Computed values

ordered In0.2Ga0.6Al0.2As0.6Sb0.4 (Cm) / r2SCAN / density ρ 5.176 g/cm3 / average distance from each atom to its closest neighbor 2.522 Å / a 34.41 Å / b-axis lattice constant 4.202 Å / c 7.289 Å / conventional unit-cell parameter β 94.02 degrees
Mg8NiPd5Cu2 (P2/m) / r2SCAN / density ρ 6.154 g/cm3 / average distance from each atom to its closest neighbor 2.694 Å / a 7.675 Å / b-axis lattice constant 4.431 Å / c 7.676 Å / conventional unit-cell parameter β 109.4 degrees
aluminum zirconium titanium oxide (Al4ZrTi2O12) (R-3) / HSE06 / density ρ 4.384 g/cm3 / average distance from each atom to its closest neighbor 1.869 Å / a 4.869 Å / c 26.95 Å / mean separation ⟨d⟩ between titanium and its 6 closest neighbors 1.967 Å / mean separation ⟨d⟩ between zirconium and its 6 closest neighbors 2.107 Å
ordered BaSi0.25Ge1.75 (R3) / HSE06 / density ρ 5.471 g/cm3 / average distance from each atom to its closest neighbor 2.808 Å / a 9.750 Å / c 12.01 Å / mean separation ⟨d⟩ between silicon and its 3 closest neighbors 2.474 Å / mean separation ⟨d⟩ between germanium and its 3 closest neighbors 2.548 Å
Y-Fe-Al compound Y2FeAl6 (Fm-3m) / PBEsol / density ρ 4.095 g/cm3 / average distance from each atom to its closest neighbor 2.504 Å / a 8.625 Å / mean separation ⟨d⟩ between aluminum and its 5 closest neighbors 2.693 Å
Ca4Mg2Co3Rh (C2) / PBEsol / density ρ 4.008 g/cm3 / average distance from each atom to its closest neighbor 2.665 Å / a 9.908 Å / b-axis lattice constant 5.202 Å / c 8.760 Å / conventional unit-cell parameter β 116.3 degrees
ordered Al1.5In0.5O3 (C2/m) / HSE06 / density ρ 4.956 g/cm3 / average distance from each atom to its closest neighbor 1.867 Å / a 21.66 Å / b-axis lattice constant 2.994 Å / c 6.134 Å / conventional unit-cell parameter β 100.6 degrees
Sc-Zr-Ir compound ScZrIr2 (P4/mmm) / r2SCAN / density ρ 12.56 g/cm3 / average distance from each atom to its closest neighbor 2.821 Å / mean separation ⟨d⟩ between zirconium and its 14 closest neighbors 3.015 Å